At the r²SCAN and HSE06 level, PdZnCuO4 (Imma) shows a clamped-ion dielectric permittivity ε(∞) of 5.80, an ε_0 − ε_∞ of 4.33, an index of refraction (n) of 2.41, a n_max − n_min of 0.379, a below-bandgap Fresnel reflectance of 0.171 and an α_e of 11.2 Å³ per formula unit.